Calculated properties

* HfCp(NMe2)3 adsorbed on Si0.5Ge0.5(100)-(2×1), with one H on each dimer atom, coverage 0.82 per nm², intact: r2SCAN+rVV10 (remark: one random arrangement of the alloy) Bader net charge on the adsorbed molecule or its fragments 0.01 e, ΔE_vac on adsorption -0.26 eV